First-principles data

Task: estimate the DFT-PBE result for SrCoCO2 (space group P4/mmm).
Answer: density of states within about 0.2 eV of the Fermi level 0.659 states/eV per atom, spin polarisation near the Fermi level -47.36 % and largest spin moment on one atom 0.811 μB

Q: What does AM05 give for simple cubic Ge (space group Pm-3m)?
A: The density of states within about 0.2 eV of the Fermi level is 0.460 states/eV per atom and the mean Fermi velocity is 14.44 10⁵ m/s.

Task: estimate the DFT (LDA) result for PdTaNbSe$_6$ (space group Cm, no. 8).
Answer: density of states within about 0.2 eV of the Fermi level 0.173 states/eV per atom

Task: estimate the LDA (VWN) result for GdV$_2$Ge$_2$ (space group I4/mmm, no. 139) (constrained to the GdMn$_2$Ge$_2$ lattice).
Answer: density of states within about 0.2 eV of the Fermi level 0.592 states/eV per atom, spin polarisation near the Fermi level 3.77 % and largest spin moment on one atom 6.941 μB

Task: estimate the RPBE result for CuIn$_2$ (space group P$\bar{3}$m1, no. 164) (at 2 GPa).
Answer: density of states within about 0.2 eV of the Fermi level 0.343 states/eV per atom and mean Fermi velocity 10.76 10⁵ m/s

Q: What does DFT-PBEsol give for HfZr$_2$CN$_2$ (space group I4mm, no. 107)?
A: The density of states within about 0.2 eV of the Fermi level is 0.264 states/eV per atom.

Q: What does DFT (LDA) give for ordered Sn$_{0.5}$Ge$_{0.5}$Se$_2$ (space group P2/m, no. 10) ([001] axis strained uniaxially by +2%) (remark: doubtful)?
A: The density of states within about 0.2 eV of the Fermi level is 0.186 states/eV per atom.

Q: What does SCAN give for Mg$_2$PbP$_2$ (space group P$\bar{4}$m2, no. 115)?
A: The density of states within about 0.2 eV of the Fermi level is 0.340 states/eV per atom.

Q: What does DFT-PBEsol give for AlB2-type VB$_2$ (space group P6/mmm, no. 191) ([1$\bar{1}$00] axis strained uniaxially by -1.6%)?
A: The density of states within about 0.2 eV of the Fermi level is 0.393 states/eV per atom, the mean Fermi velocity is 5.046 10⁵ m/s, the energy relative to the unstrained cell is 4.048 meV/atom and the uniaxial stress, positive in tension is -10.81 GPa.

Task: estimate the vdW-DF-cx result for CaPd$_5$ (space group P6/mmm, no. 191).
Answer: density of states within about 0.2 eV of the Fermi level 0.880 states/eV per atom

Task: estimate the PBE+D3(BJ) result for ScVAs$_3$I$_3$ (space group Pm, no. 6) (-2.4% (001) biaxial strain).
Answer: density of states within about 0.2 eV of the Fermi level 0.433 states/eV per atom, spin polarisation near the Fermi level 62.06 %, largest spin moment on one atom 1.977 μB, energy relative to the unstrained cell 7.642 meV/atom and mean in-plane stress, positive in tension -1.931 GPa

Task: estimate the DFT-PBEsol result for RhCo (space group Pm$\bar{3}$m, no. 221) (remark: doubtful).
Answer: density of states within about 0.2 eV of the Fermi level 1.623 states/eV per atom, mean Fermi velocity 2.908 10⁵ m/s, largest spin moment on one atom 2.019 μB and energy relative to the Pm structure 136.1 meV/atom

Q: What does LAK give for SrInAl$_2$As (space group P3m1, no. 156)?
A: The density of states within about 0.2 eV of the Fermi level is 0.339 states/eV per atom.

Task: estimate the DFT (LDA) result for NbWS4 (space group P-6m2).
Answer: density of states within about 0.2 eV of the Fermi level 0.425 states/eV per atom

Task: estimate the DFT-r2SCAN result for ordered Hf$_{0.25}$Ti$_{0.75}$N (space group C2/m, no. 12) (ε$_{biax}$ = +4.5% in the (001) plane, all other strains zero).
Answer: density of states within about 0.2 eV of the Fermi level 0.488 states/eV per atom, energy relative to the unstrained cell 77.02 meV/atom and mean in-plane stress, positive in tension 24.59 GPa

Q: What does DFT-PBEsol give for VNbSe$_4$ (space group Cmmm, no. 65) (-1% (001) biaxial strain)?
A: The density of states within about 0.2 eV of the Fermi level is 0.724 states/eV per atom, the spin polarisation near the Fermi level is 16.97 %, the largest spin moment on one atom is 0.444 μB, the energy relative to the unstrained cell is 2.686 meV/atom and the mean in-plane stress, positive in tension is -1.962 GPa.

Task: estimate the revPBE result for LaYTi$_2$S$_6$ (space group Fm$\bar{3}$m, no. 225).
Answer: density of states within about 0.2 eV of the Fermi level 0.468 states/eV per atom

Q: What does DFT (LDA) give for Hf2W2N5 (space group C2/m)?
A: The density of states within about 0.2 eV of the Fermi level is 0.206 states/eV per atom.

Task: estimate the LDA (VWN) result for YHg (space group Pm$\bar{3}$m, no. 221) (-2% (001) biaxial strain).
Answer: density of states within about 0.2 eV of the Fermi level 1.178 states/eV per atom and mean Fermi velocity 3.177 10⁵ m/s

Q: What does MS2 give for MnGa$_2$SiO$_6$ (space group P$\bar{6}$m2, no. 187)?
A: The density of states within about 0.2 eV of the Fermi level is 0.089 states/eV per atom, the spin polarisation near the Fermi level is 20.75 % and the largest spin moment on one atom is 4.200 μB.

Q: What does DFT-PBE give for HfTiN (space group Cmmm, no. 65)?
A: The density of states within about 0.2 eV of the Fermi level is 0.465 states/eV per atom.

Task: estimate the LAK result for MnO4W (space group Cmmm).
Answer: density of states within about 0.2 eV of the Fermi level 0.233 states/eV per atom, spin polarisation near the Fermi level 55.72 % and largest spin moment on one atom 4.119 μB
Experiment gives MnO4W (P2/c) an ordered moment of 4.42 μB (for Mn).

Task: estimate the rev-vdW-DF2 result for TaWSe$_2$Te$_2$ (space group P$\bar{6}$m2, no. 187) (at 4 GPa).
Answer: density of states within about 0.2 eV of the Fermi level 0.520 states/eV per atom

Q: What does PBE+D3(BJ) give for BiSbGa$_2$Te$_6$ (space group Pm, no. 6) ([010] axis strained uniaxially by -1.5%)?
A: The density of states within about 0.2 eV of the Fermi level is 0.364 states/eV per atom, the energy relative to the unstrained cell is 1.141 meV/atom and the uniaxial stress, positive in tension is -0.859 GPa.

Task: estimate the MS2 result for Cu2TeSe (space group P-6m2) (-2% biaxial strain in the (0001) plane).
Answer: density of states within about 0.2 eV of the Fermi level 0.522 states/eV per atom, energy relative to the unstrained cell 5.041 meV/atom and mean in-plane stress, positive in tension -1.975 GPa

Task: estimate the DFT-PBEsol result for CuPt$_7$ (space group Fm$\bar{3}$m, no. 225) (remark: doubtful).
Answer: density of states within about 0.2 eV of the Fermi level 1.172 states/eV per atom

Task: estimate the DFT (LDA) result for a two-dimensional (2D) nanosheet of VSn$_2$S$_6$ (+2% in-plane biaxial strain).
Answer: density of states within about 0.2 eV of the Fermi level 0.465 states/eV per atom, spin polarisation near the Fermi level 59.86 % and largest spin moment on one atom 0.676 μB

Task: estimate the DFT-PBE result for a two-dimensional (2D) nanosheet of ordered MoS$_{0.25}$Te$_{1.75}$.
Answer: density of states within about 0.2 eV of the Fermi level 0.304 states/eV per atom

Q: What does DFT-PBE give for bcc Mo (ε$_{biax}$ = +2.4% in the (001) plane, all other strains zero)?
A: The density of states within about 0.2 eV of the Fermi level is 0.648 states/eV per atom, the mean Fermi velocity is 7.453 10⁵ m/s, the energy relative to the unstrained cell is 32.71 meV/atom and the mean in-plane stress, positive in tension is 13.28 GPa.

Task: estimate the revTPSS result for TiVO$_4$ (space group I$\bar{4}$m2, no. 119).
Answer: density of states within about 0.2 eV of the Fermi level 0.528 states/eV per atom, spin polarisation near the Fermi level 98.82 % and largest spin moment on one atom 0.990 μB

Task: estimate the DFT-PBEsol result for Cs (space group P63/mmc).
Answer: density of states within about 0.2 eV of the Fermi level 1.269 states/eV per atom and mean Fermi velocity 5.108 10⁵ m/s

Q: What does DFT-PBEsol give for Cu$_3$Sn (space group Pmmn, no. 59)?
A: The density of states within about 0.2 eV of the Fermi level is 0.275 states/eV per atom.